At the DFT (LDA) level, PbTiS3 (space group R3m, No. 160) (+3% strain applied along the [11-20] axis) shows a calculated band gap of 0.00 eV.
According to PET-OMat-S (machine-learned potential), MgZnSeTe (space group R3m, No. 160) has a formation energy of -0.84 eV per atom.
According to DFT (PBE), MnFeNi6 (space group P4/mmm, No. 123) (biaxially strained by +1% in the (001) plane) has a calculated band gap of 0.00 eV.
At the LAK level, W2MoHfSi5 (space group Cm) shows a formation energy of -0.14 eV per atom.
According to DFT (PBEsol), Zr3TiO8 (space group Pmm2, No. 25) (remark: doubtful: it includes the strain energy of another functional's geometry) has a formation energy of -3.38 eV per atom.
At the LAK level, Ti4TaC5 (space group R-3m, No. 166) (remark: doubtful: it includes the strain energy of another functional's geometry) shows a formation energy of -0.93 eV per atom.
At the DFT (LDA) level, NiSb (space group F-43m, No. 216) shows a density of states within about 0.2 eV of the Fermi level of 0.802 states/eV per atom, a mean Fermi velocity of 6.984 10⁵ m/s and an energy relative to the P63/mmc structure of 561.7 meV/atom.
According to RPBE, RbS4I (space group F-43m, No. 216) has a lowest optical phonon at the zone centre (negative if imaginary) of -272.0 cm⁻¹.